First-principles data

We ran r²SCAN on the Ti-Ta-Mo compound TiTa$_{2}$Mo$_{6}$ (space group P$\bar{3}$1m) and found that its n(Ti 3d) per atom summed over filled states is 2.8, its normalized first moment of the occupied Ti 3d projected density of states about E$_{F}$ is -1.55 eV, its n(Ta 5d) per atom summed over filled states is 3.9, its normalized first moment of the occupied Ta 5d projected density of states about E$_{F}$ is -2.30 eV, its n(Mo 4d) per atom summed over filled states is 5.2 and its normalized first moment of the occupied Mo 4d projected density of states about E$_{F}$ is -2.37 eV.
We ran r²SCAN on Ti2Ir2BiSb (space group Pm) and found that its n(Ti 3d) per atom summed over filled states is 2.8, its mean energy of the filled titanium 3d states measured from the valence band edge is -1.74 eV, its n(Ir 5d) per atom summed over filled states is 8.1, its mean energy of the filled iridium 5d states measured from the valence band edge is -2.96 eV, its n(Bi 6s) per atom summed over filled states is 1.7 and its mean energy of the filled bismuth 6s states measured from the valence band edge is -11.68 eV.
When calcium rhodium platinum nitride (Ca$_{2}$RhPtN) (space group P4/mmm) is calculated with r²SCAN, the n(Rh 4d) per atom summed over filled states is 8.0, the normalized first moment of the occupied Rh 4d projected density of states about E$_{F}$ is -2.68 eV, the n(Pt 5d) per atom summed over filled states is 9.5, the normalized first moment of the occupied Pt 5d projected density of states about E$_{F}$ is -1.99 eV, the n(N 2p) per atom summed over filled states is 4.3 and the normalized first moment of the occupied N 2p projected density of states about E$_{F}$ is -4.54 eV.
When the Sr-Ir-In compound Sr$_{8}$Ir$_{2}$In (space group C2/m) is calculated with r²SCAN, the n(Ir 5d) per atom summed over filled states is 8.9, the normalized first moment of the occupied Ir 5d projected density of states about E$_{F}$ is -1.76 eV, the n(In 5s) per atom summed over filled states is 1.7, the normalized first moment of the occupied In 5s projected density of states about E$_{F}$ is -5.07 eV, the n(In 5p) per atom summed over filled states is 3.4 and the normalized first moment of the occupied In 5p projected density of states about E$_{F}$ is -1.01 eV.
We ran r²SCAN on the Ni-Pd-Zn compound NiPd$_{5}$Zn$_{6}$ (space group Cmmm) and found that its n(Ni 3d) per atom summed over filled states is 9.1, its normalized first moment of the occupied Ni 3d projected density of states about E$_{F}$ is -1.60 eV, its n(Pd 4d) per atom summed over filled states is 9.6, its normalized first moment of the occupied Pd 4d projected density of states about E$_{F}$ is -3.42 eV, its n(Zn 3d) per atom summed over filled states is 10 and its normalized first moment of the occupied Zn 3d projected density of states about E$_{F}$ is -7.51 eV.
We ran r²SCAN on SnTaP$_{3}$O$_{12}$ (space group R3c) and found that its n(Sn 5s) per atom summed over filled states is 0.5, its mean energy of the filled tin 5s states measured from the valence band edge is -8.70 eV, its n(Sn 5p) per atom summed over filled states is 0.9, its mean energy of the filled tin 5p states measured from the valence band edge is -5.84 eV, its n(Ta 5d) per atom summed over filled states is 2.3 and its mean energy of the filled tantalum 5d states measured from the valence band edge is -4.63 eV.
We ran r2SCAN+rVV10 on Ba4PbTeBr2 (space group P2/m) and found that its n(Ba 5p) per atom summed over filled states is 6.0, its normalized first moment of the occupied Ba 5p projected density of states about E$_{F}$ is -14.50 eV, its n(Pb 6s) per atom summed over filled states is 1.8, its normalized first moment of the occupied Pb 6s projected density of states about E$_{F}$ is -7.61 eV, its n(Pb 6p) per atom summed over filled states is 4.5 and its normalized first moment of the occupied Pb 6p projected density of states about E$_{F}$ is -0.65 eV.
When BaMgAgAs2 (space group I-4m2) is calculated with r²SCAN, the n(Ba 5p) per atom summed over filled states is 6.0, the normalized first moment of the occupied Ba 5p projected density of states about E$_{F}$ is -13.54 eV, the n(Ag 4d) per atom summed over filled states is 9.8, the normalized first moment of the occupied Ag 4d projected density of states about E$_{F}$ is -4.67 eV, the n(As 4s) per atom summed over filled states is 1.8 and the normalized first moment of the occupied As 4s projected density of states about E$_{F}$ is -10.47 eV.
We ran r2SCAN+rVV10 on CdTlTeCl (space group P3m1) and found that its n(Tl 6s) per atom summed over filled states is 2.0, its mean energy of the filled thallium 6s states measured from the valence band edge is -4.13 eV, its n(Tl 6p) per atom summed over filled states is 0.9, its n(Cd 4d) per atom summed over filled states is 10, its mean energy of the filled cadmium 4d states measured from the valence band edge is -8.02 eV and its n(Te 5s) per atom summed over filled states is 1.8.
When the Hf-Ti-Pd compound HfTi$_{2}$Pd$_{2}$ (space group I4/mmm) is calculated with r²SCAN, the n(Hf 5d) per atom summed over filled states is 3.0, the normalized first moment of the occupied Hf 5d projected density of states about E$_{F}$ is -2.32 eV, the n(Ti 3d) per atom summed over filled states is 2.9, the normalized first moment of the occupied Ti 3d projected density of states about E$_{F}$ is -1.40 eV, the n(Pd 4d) per atom summed over filled states is 9.2 and the normalized first moment of the occupied Pd 4d projected density of states about E$_{F}$ is -3.90 eV.
When lead protactinium selenide (Pb$_{2}$Pa$_{2}$Se$_{7}$) (space group Imm2) is calculated with r2SCAN+rVV10, the n(Pb 6s) per atom summed over filled states is 1.9, the mean energy of the filled lead 6s states measured from the valence band edge is -7.50 eV, the n(Pb 6p) per atom summed over filled states is 1.6, the n(Pa 6d) per atom summed over filled states is 2.7, the n(Pa 5f) per atom summed over filled states is 1.6 and the mean energy of the filled protactinium 5f states measured from the valence band edge is -1.77 eV.
We ran r²SCAN on Ti$_{3}$WP$_{6}$O$_{24}$ (space group R3) and found that its n(O 2p) per atom summed over filled states is 5.0 and its mean energy of the filled oxygen 2p states measured from the valence band edge is -2.99 eV.